## Ru4Ge3Si in R3, +2% biaxial strain in the (11-20) plane
GGA-PBE results
lattice parameter c: 8.499 Å
mass per unit volume: 9.208 g cm⁻³
mean nearest-neighbor separation: 2.456 Å
d_min(Ge–first shell): 2.454 Å
longest Ge bond length in the first coordination shell: 3.090 Å
lattice strain perpendicular to the (112̄0) planes: -1.355 %

## samarium arsenate in I4₁/a, -2.4% uniaxial strain along [100]
GGA-PBEsol results
lattice parameter c: 11.38 Å
mass per unit volume: 6.590 g cm⁻³
mean nearest-neighbor separation: 1.830 Å
d_min(O–first shell): 1.716 Å
longest O bond length in the first coordination shell: 1.721 Å
⟨ε_⊥⟩: 0.936 %

## CaF₂HfO₂ in R3m, -2.4% uniaxial strain along [11-20]
DFT-LDA results
lattice parameter c: 18.19 Å
mass per unit volume: 6.928 g cm⁻³
mean nearest-neighbor separation: 2.115 Å
d_min(O–first shell): 1.953 Å
longest O bond length in the first coordination shell: 2.652 Å
⟨ε_⊥⟩: 0.855 %

## Ti3Mo3Al2C4 in P3m1, +2% biaxial strain in the (10-10) plane
GGA-PBE results
lattice parameter c: 19.07 Å
mass per unit volume: 5.758 g cm⁻³
mean nearest-neighbor separation: 2.227 Å
d_min(Mo–first shell): 2.098 Å
longest Mo bond length in the first coordination shell: 2.244 Å
lattice strain perpendicular to the (101̄0) planes: -1.106 %